cubic magnesium orthogermanate (Mg2GeO4) (Fd-3m, #227) (+3.6% uniaxial strain along [001], other dimensions held) was studied in r2SCAN, where its strain energy per atom equals 10.63 meV/atom and its uniaxial stress σ (positive in tension) equals 9.649 GPa. monoclinic NaInTe2 (C2, #5) was studied in PBEsol on HSE06 bands + spin-orbit coupling, where its 300 K electron mobility averaged over x, y and z equals 442.3 cm² V⁻¹ s⁻¹ and its μp at room temperature (isotropic average) equals 26.79 cm² V⁻¹ s⁻¹. Within PBEsol, CdGaAlSTe2Se (P1) is found to have a K0 of 35 GPa. Within LDA, monoclinic PbHgBr2I2 (C2/m, #12) is found to have a volume per atom of 33.5 Å3/atom.